First-principles data

We ran r²SCAN on a neutral missing Au atom in SnAuAg2 (space group P4/mmm) (32-site supercell) and found that its average outward relaxation of the first-neighbor shell around the defect is -0.033 Å and its maximum displacement of a host atom from its unrelaxed position is 0.036 Å.
We ran r²SCAN on a neutral Co-on-Mo antisite defect in Co2IrMo (space group P4/mmm) (32-site supercell) and found that its average outward relaxation of the first-neighbor shell around the defect is -0.014 Å and its maximum displacement of a host atom from its unrelaxed position is 0.018 Å.
When a neutral missing In atom (12-fold site) in In7Pt2Ca (space group I4/mmm) (30-site supercell) is calculated with r²SCAN, the average outward relaxation of the first-neighbor shell around the defect is -0.034 Å and the maximum displacement of a host atom from its unrelaxed position is 0.067 Å.
When a neutral missing B atom (site 2 of 2) in Al3YbB4O12 (space group R32) (40-site supercell) is calculated with r²SCAN, the average outward relaxation of the first-neighbor shell around the defect is 0.153 Å and the maximum displacement of a host atom from its unrelaxed position is 0.285 Å.
When a neutral Al-on-Cu antisite defect in AlCuV2 (space group P4/mmm) (32-site supercell) is calculated with r²SCAN, the average outward relaxation of the first-neighbor shell around the defect is 0.022 Å and the maximum displacement of a host atom from its unrelaxed position is 0.086 Å.
We ran r²SCAN on a neutral As-on-Cu antisite in BaCuAs (space group P63/mmc) (24-atom cell) and found that its average outward relaxation of the first-neighbor shell around the defect is 0.239 Å and its maximum displacement of a host atom from its unrelaxed position is 0.239 Å.
We ran r²SCAN on a neutral Au-on-Pt antisite (next to 1 Au and 11 Pt) in Pt8Au (space group I4/mmm) (27-atom cell) and found that its average outward relaxation of the first-neighbor shell around the defect is 0.010 Å and its maximum displacement of a host atom from its unrelaxed position is 0.016 Å.
When a neutral Ge vacancy (site 6 of 9) in Ge9Si7 (space group Pmm2) (32-atom cell) is calculated with r²SCAN (remark: doubtful: a label or description may not fit the structure that was computed), the average outward relaxation of the first-neighbor shell around the defect is -0.603 Å and the maximum displacement of a host atom from its unrelaxed position is 2.263 Å.
When a neutral Pt-on-Mn antisite defect in Cu5Pt2Mn (space group Pbam) (32-site supercell) is calculated with r²SCAN, the average outward relaxation of the first-neighbor shell around the defect is 0.013 Å and the maximum displacement of a host atom from its unrelaxed position is 0.071 Å.
We ran GGA-PBEsol on a neutral Au-on-vanadium antisite defect in AuPt9V2 (space group P4/mmm) (24-site supercell) and found that its average outward relaxation of the first-neighbor shell around the defect is 0.050 Å and its maximum displacement of a host atom from its unrelaxed position is 0.081 Å.
We ran r²SCAN on a neutral Hf-on-Sn antisite defect in Sn3AgHf5 (space group P63/mcm) (36-site supercell) and found that its average outward relaxation of the first-neighbor shell around the defect is 0.022 Å and its maximum displacement of a host atom from its unrelaxed position is 0.167 Å.
We ran r²SCAN on a neutral missing S atom in YLaSeS (space group R3m) (28-site supercell) and found that its average outward relaxation of the first-neighbor shell around the defect is 0.045 Å and its maximum displacement of a host atom from its unrelaxed position is 0.055 Å.